Cd₃Y₂Pb₃ [P6̄m2, hexagonal] was studied in PET-OMat-S (machine-learned potential) (remark: without LO-TO splitting), where its top zone-centre optical mode equals 155 cm⁻¹.
LuScSi₂O₇ [C2, monoclinic] (under 8 GPa pressure) was studied in HSE06 (remark: doubtful: the k-points may have missed a band edge, or a crossing of bands), where its calculated band gap equals 6.8 eV.